DFT results

HSE06 + one-dimensional multiphonon theory run on GaN, F–S defect pair (F_{N}–S_{N}), total magnetic moment 1 μB for q = +2 and 0 μB for q = +1 (remark: one charge is never the lowest (negative U); the pair isn't bound at some charges; near or past the s-wave limit, so it only shows fast capture; such values missed their lab check badly, and real capture can be far faster) finished: σn (direct multiphonon, 300 K, q = +2) = 2e-13 cm², σn (direct multiphonon, 150 K, q = +2) = 1.6e-13 cm², σn (direct multiphonon, 450 K, q = +2) = 2.5e-13 cm², direct multiphonon electron capture coefficient at 300 K for the defect in charge state +2 = 5.2e-06 cm³/s, activation energy of the electron capture cross-section near 300 K, charge state +2 = 0.01 eV
DD-r2SCAN + one-dimensional multiphonon theory with HSE06 coupling run on ferroelectric orthorhombic HfO2, native O interstitial (O_{i}), total magnetic moment 0 μB for q = 0 and 1 μB for q = -1 (remark: a lower electronic state was found; one charge is never the lowest (negative U); from an extrapolated curve; such values missed their lab check badly, and real capture can be far faster) finished: σn (direct multiphonon, 300 K, q = 0) = 9.8e-16 cm²
HSE06 + one-dimensional multiphonon theory run on β-Ga2O3, substitutional P on the O site (P_{O}), at the O site with 3 Ga neighbors (average distance 1.91 Å), spin moment 0 μB in the +3 charge state and 1 μB in the +2 charge state, with the +3 charge state in a metastable structure (remark: it has rearranged away from the named sites; one charge is never the lowest (negative U); from an extrapolated curve; such values missed their lab check badly, and real capture can be far faster) finished: σn (direct multiphonon, 300 K, q = +3) = 1.3e-14 cm², σn (direct multiphonon, 150 K, q = +3) = 9.6e-15 cm², σn (direct multiphonon, 450 K, q = +3) = 2e-14 cm², direct multiphonon electron capture coefficient at 300 K for the defect in charge state +3 = 3e-07 cm³/s, activation energy of the electron capture cross-section near 300 K, charge state +3 = 0.03 eV
DD-r2SCAN + one-dimensional multiphonon theory with HSE06 coupling run on corundum (Al2O3), Mg–H defect pair (Mg_{Al}–H_{i}), total magnetic moment 2 μB for q = +2 and 1 μB for q = +1 (remark: it has rearranged away from the named sites; one charge is never the lowest (negative U); such values missed their lab check badly, and real capture can be far faster) finished: direct non-radiative multiphonon capture cross-section for holes at 300 K, defect initially in charge state +1 = 1.7e-17 cm²
HSE06 + one-dimensional multiphonon theory run on hexagonal La2O3 [P-3m1], Si on La's site, net spin 1 μB at charge 0 and 0 μB at charge -1, in a metastable form at charge 0 (remark: one charge is never the lowest (negative U); depends on where the coupling is taken; such values missed their lab check badly, and real capture can be far faster) finished: σn (direct multiphonon, 300 K, q = 0) = 4.5e-16 cm², σn (direct multiphonon, 150 K, q = 0) = 5.3e-16 cm², σn (direct multiphonon, 450 K, q = 0) = 4e-16 cm², direct multiphonon electron capture coefficient at 300 K for the defect in charge state 0 = 5.2e-09 cm³/s, activation energy of the electron capture cross-section near 300 K, charge state 0 = -0.01 eV
HSE06 + one-dimensional multiphonon theory run on CuAu-I ordered InGaAs2 [P-4m2], Ru on Ga's site, net spin 0 μB at charge +1 and 1 μB at charge 0 (remark: other routes probably dominate; such values missed their lab check badly, and real capture can be far faster) finished: σn (direct multiphonon, 300 K, q = +1) = 9.3e-17 cm², σn (direct multiphonon, 150 K, q = +1) = 2.3e-16 cm², σn (direct multiphonon, 450 K, q = +1) = 5.4e-17 cm², direct multiphonon electron capture coefficient at 300 K for the defect in charge state +1 = 5.6e-09 cm³/s, activation energy of the electron capture cross-section near 300 K, charge state +1 = -0.03 eV
DD-r2SCAN + one-dimensional multiphonon theory with HSE06 coupling run on GaAs, Be–vacancy defect pair (Be_{Ga}–v_{Ga}), total magnetic moment 2 μB for q = -2 and 1 μB for q = -3 (remark: the pair isn't bound at some charges; from an extrapolated curve; other routes probably dominate; such values missed their lab check badly, and real capture can be far faster) finished: σn (direct multiphonon, 300 K, q = -2) = 2.1e-20 cm², direct non-radiative multiphonon capture cross-section for holes at 300 K, defect initially in charge state -3 = 5e-22 cm²
r2SCAN + one-dimensional multiphonon theory with HSE06 coupling run on Si, Al–Fe defect pair (Al_{Si}–Fe_{i}), total magnetic moment 4 μB for q = +1 and 3 μB for q = 0 (remark: one charge would lose its carrier to a band; the carrier changes its orbital on the way; such values missed their lab check badly, and real capture can be far faster) finished: direct non-radiative multiphonon capture cross-section for holes at 300 K, defect initially in charge state 0 = 1e-16 cm²